DFT results

Task: estimate the PBEsol result for α-gallium(III) nitride (under biaxial strain of +1% in the (0001) plane, other dimensions fixed).
Answer: static permittivity 10.8
As measured, unstrained GaN (P63mc) has a static permittivity of 9 (300 K).

Q: What does PBEsol give for calcium acetylide in I4/mmm?
A: The static permittivity is 10.0.